{"compound": "CH3N(CH3)CH2CHN(CH3)CH3 on the (0001) surface of cobalt", "method": "rev-vdW-DF2", "remark": "this method missed its lab check", "energy of formation from CH4(g), NH3(g) and H2(g) [eV]": 4.60}
{"compound": "cyclo-[C(C(C)2)CHCHC(CH2)CHCH] on Ru(0001)", "method": "r2SCAN+rVV10//rev-vdW-DF2", "remark": "the same calculation in rev-vdW-DF2 missed its lab check", "energy of formation from CH4(g) and H2(g) [eV]": 10.13}
{"compound": "F_O in low-density a-InGaZnO4 (5.53 g/cm³)", "system": "O site originally coordinated by Ga (1.91 Å) and three Zn (2.01, 2.03, 2.19 Å), E_F at the CBM, referenced to ½F2 and ½O2", "method": "r2SCAN", "remark": "a learned potential made the glass; not checked against measurements; one site in one model; in a larger cell the conduction band may take its electrons", "formation energy at charge -1 [eV]": 0.03}
{"compound": "fluorine substituting for oxygen in amorphous indium gallium oxide with In:Ga = 3:1", "system": "threefold O site in the pristine host with Ga at 1.82 Å and In at 2.23 and 2.24 Å, E_F = E_C, ½F2 and ½O2 as references", "method": "HSE06 (relaxed in HSE06)", "remark": "a learned potential made the glass; not checked against measurements; one site in one model", "formation energy at charge +1 [eV]": -1.04, "formation energy at charge -1 [eV]": 1.86}
{"compound": "atomic B adsorbed on Mo(110) precovered with 8.9 Cl per nm²", "system": "1.12 nm² cell", "method": "rev-vdW-DF2", "remark": "this method missed its lab check on clean surfaces; the surface itself rearranges; the layer rearranges into a higher form than its reference, and a lower one may exist; an adsorbed atom has sunk below the surface", "energy of formation from BH3(g) and H2(g) [eV]": -0.44, "change in adsorption energy relative to the clean surface (positive = weaker binding) [eV]": 0.53}
{"compound": "Ir(cyclo[CCH2CH2CHCHCH2CH2CH])Cp adsorbed on Ir(111)", "method": "rev-vdW-DF2", "remark": "this method missed its lab check", "formation energy relative to Ir(s), CH4(g) and H2(g) [eV]": 10.95}
{"compound": "SiBrCl2 adsorbate on a Mo/Si-terminated (110) slab of tetragonal MoSi2", "method": "r2SCAN+rVV10//rev-vdW-DF2", "remark": "the same calculation in rev-vdW-DF2 missed its lab check", "reaction energy of formation from gaseous HCl, SiH4, HBr and H2 [eV]": -4.18}
{"compound": "interstitial hydrogen close to the interface of nitridated SiO2 on the polar faces of 4H-SiC", "system": "1.5 Å into the amorphous SiO2 from interface 1, the Si face, (0001), of 4H-SiC against nitrided SiO2, bonded to 1 C at charge +2, bonded to 1 C at charge -1, Fermi level at the VBM of 4H-SiC, against H2 molecules", "method": "r2SCAN", "remark": "one site in one model; includes a wider rearrangement of the stack; not checked against measurements", "formation energy of the defect with charge q = +2 [eV]": -1.40, "formation energy of the defect with charge q = 0 [eV]": -1.02, "formation energy of the defect with charge q = -1 [eV]": 1.38}
{"compound": "NH adsorbed on Mo/N-terminated β-Mo2N(001)", "method": "optB88-vdW//rev-vdW-DF2", "remark": "the same calculation in rev-vdW-DF2 missed its lab check", "energy of formation from NH3(g) and H2(g) [eV]": -0.90}
{"compound": "nitrogen substituting for oxygen in amorphous indium zinc oxide with In:Zn = 2:1", "system": "substituting for O that had In neighbors at 2.11, 2.14 and 2.16 Å and one Zn at 2.39 Å, Fermi energy at the conduction band edge, with respect to ½N2 and ½O2", "method": "r2SCAN", "remark": "a learned potential made the glass; not checked against measurements, and a related check on crystals missed; one site in one model; in a larger cell the conduction band may take its electrons", "formation energy at charge +1 [eV]": 4.88, "formation energy at charge -1 [eV]": 5.17}
{"compound": "H interstitial in amorphous Ga-Zn-O (Ga:Zn = 5:1)", "system": "mean across 3 OH sites, each with 2 Ga and 1 Zn next to its O, Fermi level at the bottom of the conduction band, with respect to ½H2", "method": "HSE06", "remark": "a learned potential made the glass; not checked against measurements", "formation energy at charge +1 [eV]": 0.23}
{"compound": "Cl interstitial in amorphous In-Ga-Zn-O (In:Ga:Zn = 3:1:1)", "system": "site that at charge -1 holds Cl as chloride bridging one Zn cation at 2.36 Å and two In cations at 2.60 and 2.62 Å, Fermi energy at the conduction band bottom, half of one Cl2 molecule as reference", "method": "DD-PBE0", "remark": "a learned potential made the glass; not checked against measurements; one site in one model; includes a lasting rearrangement of the glass", "formation energy at charge -1 [eV]": -1.22}
{"compound": "CH3CH2CH2CH adsorbed on the Al/Ni-terminated NiAl(110) surface", "method": "optB88-vdW//rev-vdW-DF2", "remark": "the same calculation in rev-vdW-DF2 missed its lab check", "energy of formation from CH4(g) and H2(g) [eV]": 3.23}
{"compound": "an interstitial O2 molecule in amorphous In-Ga-Zn oxide (In:Ga:Zn = 1:2:1)", "system": "at a site beside a void where it rests at charge 0 as a triplet O2 molecule, with O bonded to In at 2.59 Å, and O bonded to In at 2.45 Å, Fermi level at the conduction band minimum, against O2 gas", "method": "HSE06 (relaxed in HSE06)", "remark": "a learned potential made the glass; not checked against measurements, and a related check on crystals missed; without dispersion; one site in one model; includes a lasting rearrangement of the glass", "formation energy at charge -1 [eV]": -0.70}
{"compound": "interstitial Cl in amorphous In-Ga-Zn oxide (In:Ga:Zn = 4:1:1)", "system": "at a site where it rests at charge -1 as a chloride ion, with Cl bonded to Ga at 2.57 Å, Zn at 2.72 Å, Zn at 2.82 Å, In at 2.82 Å, Fermi level at the conduction band minimum, against ½Cl2", "method": "HISS", "remark": "a learned potential made the glass; not checked against measurements; one site in one model", "formation energy at charge -1 [eV]": -0.99}
{"compound": "N on O's site in amorphous In-Zn oxide (In:Zn = 1:5)", "system": "mean over 3 sites with 4 Zn around the defect's anion, Fermi level at the conduction band minimum, against ½N2 and ½O2", "method": "HSE06", "remark": "a learned potential made the glass; not checked against measurements, and a related check on crystals missed", "formation energy at charge -1 [eV]": 4.20}
{"compound": "O interstitial in amorphous In-Ga-Zn-O (In:Ga:Zn = 1:1:4)", "system": "averaged across sites, E_F at the CBM, relative to half the O2 energy", "method": "HSE06 (relaxed in HSE06)", "remark": "a learned potential made the glass; not checked against measurements, and a related check on crystals missed", "formation energy at charge 0 [eV]": 0.93, "formation energy at charge -1 [eV]": 0.23, "formation energy at charge -2 [eV]": -1.21}
{"compound": "CHCHCH(ads) on PtSi(011) (b < a < c setting) with outermost Si layer", "method": "RPBE//rev-vdW-DF2", "remark": "the same calculation in rev-vdW-DF2 missed its lab check", "energy of formation from CH4(g) and H2(g) [eV]": 3.72}
{"compound": "peroxide center from intrinsic hole trapping (q = +2) in amorphous indium-gallium-zinc oxide with a metal atom ratio of 10:1:1", "system": "no more than a few Å from an O site at the VB top that originally had one Zn–O bond of 1.91 Å and In–O bonds of 2.09 and 2.11 Å, Fermi level at E_c, defect-free film taken as zero", "method": "HSE06 (relaxed in HSE06)", "remark": "a learned potential made the glass; not checked against measurements, and a related check on crystals missed; one site in one model", "formation energy at charge +2 [eV]": 2.28}
{"compound": "Ti(N(CH3)2)2 adsorbed on Al-terminated γ-TiAl(110)", "method": "RPBE//rev-vdW-DF2", "remark": "the same calculation in rev-vdW-DF2 missed its lab check; may include the slab's own magnetism", "formation energy relative to Ti(s), CH4(g), NH3(g) and H2(g) [eV]": 3.06}
{"compound": "Ti(CH3NCH2)(N(CH3)2)3 adsorbed on Si-terminated C49-TiSi2(021) (axes a < c < b)", "method": "optB88-vdW//rev-vdW-DF2", "remark": "the same calculation in rev-vdW-DF2 missed its lab check", "formation energy relative to Ti(s), CH4(g), NH3(g) and H2(g) [eV]": 3.45}
{"compound": "Hf(NH)I4 adsorbed on the Hf/N-terminated HfN(100) surface", "method": "rev-vdW-DF2", "remark": "this method missed its lab check; the program warned about an electronic state", "formation energy relative to Hf(s), HI(g), NH3(g) and H2(g) [eV]": -10.70}
{"compound": "SiH2OCH(CH2N(CH3)2)(CH3) on Ni(111)", "method": "rev-vdW-DF2", "remark": "this method missed its lab check", "E_form relative to CH4, NH3, H2O, SiH4 and H2 gases [eV]": 1.54}
{"compound": "interstitial O near the interface of SiO2 on Si(001) under 1.5% biaxial compression", "system": "6.0 Å into the amorphous SiO2 from interface 1, bonded to 2 Si at charge 0, bonded to 2 Si at charge -2, Fermi level at the VBM of Si, against O2 molecules", "method": "r2SCAN", "remark": "one site in one model; probably a metastable form; the defect moves or rebonds away from this site; not converged with the cell's size; its depth differs with its charge; not checked against measurements", "formation energy of the defect with charge q = -2 [eV]": -0.97}